Crystal & System & Functional & Remark & ⁷¹Ga C_Q [MHz] \\
\hline
non-crystalline InGaZnO4 formed by cooling at 3 kelvin per picosecond & Ga atom (bonded to 4 O; 3.47 Å from the defect) at interstitial H (charge +1; as a hydroxyl; nearest metals Zn at 2.5 Å, Zn at 2.6 Å, In at 2.7 Å, Zn at 2.9 Å and Zn at 3.0 Å) & LAK on r2SCAN geometries & such values missed their lab check; a learned potential made the glass; the sign means little, as η is near 1 & 16.3 \\